At the r2SCAN level, a (11-20)-oriented surface of rhombohedral Zn2CuBa in R-3m (thickness t = 6.4 Å) shows a work function φ of 2.78 eV. At the HISS level, a (100)-oriented surface of tetragonal AlNaSe2 in I4/mcm (thickness t = 15.1 Å) shows a valence band maximum below the vacuum level of 7.09 eV. According to PBEsol, monoclinic NiRhGe4 in C2/m has a DOS within ~0.4 eV of E_F of 0.380 states/eV per atom. According to HSE06, a (110)-oriented surface of monoclinic Sn2Ag4Ba3 in C2/m (thickness t = 8.9 Å) (remark: doubtful: it includes the strain energy of another functional's geometry) has a surface formation energy of 0.72 J/m². According to rev-vdW-DF2, La2Rh4Ge3Si in P-4m2 has a DOS within ~0.4 eV of E_F of 0.618 states/eV per atom. At the PBEsol+DMFT level, a (10-10)-oriented surface of hexagonal MnSc6As2 in P-62m (thickness t = 6.2 Å) shows a highest long-lived on-site d-electron moment in the paramagnetic (PM) phase of 0.346 μB, a largest unscreened (instantaneous) d-shell local moment of 2.114 μB and a quasiparticle mass enhancement of 1.056. At the HISS level, the (110) surface of Nb4Mo in I4/m (10.3 Å film) shows a DOS within ~0.2 eV of E_F of 0.750 states/eV per atom. According to PBEsol, monoclinic Ti3FeMnO8 in Cm (remark: not the ground state) has a net magnetization of 0.69 μ_B/atom. According to HSE06, a neutral S vacancy (next to 4 Zn) in HgZn4S2Te3 in Cm (30-atom cell) has an average outward movement of the atoms coordinating the defect site of 0.007 Å and a maximum host-atom displacement Δr_max of 0.676 Å. At the PBEsol level, tetragonal GaRhLa in P4/nmm shows a DOS within ~0.4 eV of E_F of 0.700 states/eV per atom. According to LDA, a neutral hafnium-site vacancy (next to 3 Se and 3 Te) in a sheet of TiHf2Se4Te2 (27-atom supercell) has a DOS within ~0.4 eV of E_F of 0.256 states/eV per atom. According to HISS, a (110)-oriented surface of tetragonal ZnCu2La3 in P4/mmm (thickness t = 7.7 Å) has a theoretical E_gap of 0.00 eV. According to r2SCAN, a neutral gold-site vacancy in tetragonal AuPtSc in I4mm (relative to the pure elements, supercell of 27 atoms) has a formation energy of 1.33 eV. At the PET-OMAD-S (machine-learned potential) level, a (10-10)-oriented surface of hexagonal MgCsI3 in P6_3/mmc (thickness t = 14.1 Å) shows a surface formation energy of 0.05 J/m². At the PBEsol level, a (010)-oriented surface of monoclinic SnSr2O2S2 in C2/m (thickness t = 9.5 Å) shows a theoretical E_g (direct) of 1.611 eV. According to PBEsol, a neutral magnesium-on-indium antisite defect (4-fold site) in rhombohedral In4SnMgSe8 in R3m (relative to the pure elements, supercell of 28 atoms) has a formation energy of -1.56 eV. At the r2SCAN level, a neutral calcium-site vacancy in cubic Pd7Ca in Fm-3m (32-atom supercell, Pd-rich conditions) shows a formation energy of 0.96 eV. At the r2SCAN level, a neutral astatine-site vacancy (7-fold site) in monoclinic BaH2At in Cm (32-atom supercell) shows a net μ_spin per cell of 1 μB and a highest spin moment of any atom of 0.024 μB. At the HSE06 level, monoclinic GaIn2Ag3Se6 in C2 (remark: doubtful: it includes the strain energy of another functional's geometry) shows a formation energy from the elements of -0.56 eV per atom. At the LDA level, a thin film exposing the (10-10) face of Zn2RuSi (roughly 10 angstroms thick, using the ordered phase's crystallographic axes, outermost ruthenium atoms replaced by iron) shows a work function φ of 4.06 eV. At the HISS+SOC level, a thin film exposing the (10-10) face of Ti2Ge (approximately 12 Å thick, with W on the outermost Ti sites) shows a theoretical E_gap of 0.00 eV. According to LDA, MgAgBi in P4/nmm has a theoretical E_gap of 0.00 eV. At the r2SCAN level, the (10-10) surface of Ni2AuCuSn4 in P-3m1 (10.5 Å film) shows a mean NN distance of 2.563 Å, a separation of the film's two opposite outermost atomic planes of 9.300 Å and a shortest interatomic distance of 2.508 Å. At the HSE06 level, tetragonal MnCu4Se4 in I-42m shows a net magnetization of 0.34 μ_B/atom. At the PBEsol+D3(BJ) level, orthorhombic ordered Sr2Sn0.5Si0.5O4 in F222 (remark: doubtful: it includes the strain energy of another functional's geometry) shows a formation energy from the elements of -2.76 eV per atom. According to optPBE-vdW, a neutral iron-on-silicon antisite defect in tetragonal ordered Mn2FeGe0.5Si0.5 in P-4m2 (32-atom supercell) (remark: doubtful) has a DOS within ~0.4 eV of E_F of 0.798 states/eV per atom, a degree of spin polarisation around E_F of 59.94 %, a net μ_spin per cell of 20.01 μB and a highest spin moment of any atom of 2.769 μB. At the r²SCAN+SOC level, a (100)-oriented surface of tetragonal Zr3S in I-4 (thickness t = 10.7 Å) shows a DOS within ~0.2 eV of E_F of 0.967 states/eV per atom. At the GW (G0W0@r²SCAN) level, monoclinic Zn2Hg3MgS6 in Cm shows a theoretical max. energy gap near E_F of 1.481 eV and a theoretical energy of the lowest unoccupied state relative to the highest occupied state of 1.481 eV. According to r2SCAN, a (100)-oriented surface of orthorhombic VTiNb2O8 in Cmmm (thickness t = 9.9 Å) has a DOS within ~0.2 eV of E_F of 0.267 states/eV per atom, a degree of spin polarisation around E_F of 88.93 % and a highest spin moment of any atom of 2.013 μB. At the HSE06 level, ZrWN in P4/nmm shows a DOS within ~0.4 eV of E_F of 0.709 states/eV per atom. At the rVV10 level, rhombohedral MnCa2I6 in R-3 (remark: doubtful) shows a harmonic mean of the directional hole effective masses of 2.701 m_e. According to HSE12s, Ag2CdSiS2Se2 in P1 has a theoretical E_gap of 1.84 eV.